Calculated properties

RPBE run on AlAs (F-43m), in tension along [210], other stresses relaxed finished: σ_true (tension, ε = 15%) = 11.3 GPa, σ_true (tension, ε = 17.5%) = 12.5 GPa, σ_true (tension, ε = 20%) = 13.4 GPa, σ_true (tension, ε = 22.5%) = 14.0 GPa, σ_true (tension, ε = 25%) = 14.3 GPa, σ_true (tension, ε = 26.4%) = 14.3 GPa